Simulation summary

tetragonal Hf-Pd-Au compound HfPd4Au3 (P4/mmm) / DFT (r2SCAN) / average QTAIM charge of Hf 1.90 e / average QTAIM charge of Pd -0.24 e / average QTAIM charge of Au -0.31 e
monoclinic MgCo3MnO8 (magnesium cobalt manganese oxide) (C2) / r2SCAN+U / average QTAIM charge of Mg 1.78 e / average QTAIM charge of Co 1.54 e / average QTAIM charge of Mn 2.01 e / average QTAIM charge of O -1.05 e
monoclinic C36H36N2O3Zn (C2) / r2SCAN+rVV10 / average QTAIM charge of N -1.27 e / average QTAIM charge of H 0.04 e / average QTAIM charge of Zn 1.29 e / average QTAIM charge of C 0.10 e / average QTAIM charge of O -1.20 e
trigonal Sc3HfC2Se2 (P3m1) / DFT (r2SCAN) / average QTAIM charge of Sc 1.72 e / average QTAIM charge of Hf 1.95 e / average QTAIM charge of C -2.22 e / average QTAIM charge of Se -1.33 e
tetragonal Mn-Rh-Pt compound MnRhPt6 (P4/mmm) / DFT (r2SCAN) / average QTAIM charge of Mn 1.13 e / average QTAIM charge of Rh 0.32 e / average QTAIM charge of Pt -0.24 e
rhombohedral Sr-Au-Al compound SrAu12Al6 (R-3m) / DFT (r2SCAN) / average QTAIM charge of Sr 1.49 e / average QTAIM charge of Au -1.07 e / average QTAIM charge of Al 1.89 e
GaNb2F11 (Ibam) / DFT (r2SCAN) / average QTAIM charge of Ga 1.01 e / average QTAIM charge of Nb 3.14 e / average QTAIM charge of F -0.66 e
spinel Ho2MgSe4 / r2SCAN+rVV10 / average QTAIM charge of Ho 1.91 e / average QTAIM charge of Mg 1.66 e / average QTAIM charge of Se -1.37 e
tetragonal La-Co-Sn compound LaCo4Sn6 (I-42m) / DFT (r2SCAN) / average QTAIM charge of La 1.40 e / average QTAIM charge of Co -0.42 e / average QTAIM charge of Sn 0.04 e
Pd3Si (C2/m) / DFT (r2SCAN) / average QTAIM charge of Pd -0.36 e / average QTAIM charge of Si 1.08 e
orthorhombic Ca-Ir-In-Sn compound CaIrInSn (Cmc21) / DFT (r2SCAN) / average QTAIM charge of Ca 1.39 e / average QTAIM charge of Ir -1.61 e / average QTAIM charge of In 0.16 e / average QTAIM charge of Sn 0.05 e
orthorhombic Sc-Mg-In compound Sc2Mg3In (Fmmm) / DFT (r2SCAN) / average QTAIM charge of Sc 0.98 e / average QTAIM charge of In -2.61 e